{"compound": "low-density a-InGaZnO4 (ρ = 5.24 g/cm³)", "system": "O atom (bonded to 1 In and 2 Ga at 1.86 to 2.17 Å), defect-free, quenched sample 8", "method": "HSE06 on r2SCAN geometries", "remark": "such values missed their lab check; a learned potential made the glass", "quadrupole coupling C_Q of ¹⁷O [MHz]": 5.70}